{"compound": "scheelite zirconium germanate", "method": "PBEsol", "calculated maximum gap around the Fermi energy [eV]": 3.911, "calculated energy gap between occupied and unoccupied states [eV]": 3.911}